DFT results

r2SCAN+DMFT at 600 K with no U on the anions, paramagnetic run on Ba₃MgIr₂O₉ (space group P6₃/mmc), double counting: following, kelvin: 600, wavelength: 633 finished: energy of the lowest plasmon by DMFT, for the best-conducting or the mean polarisation = 1.59 eV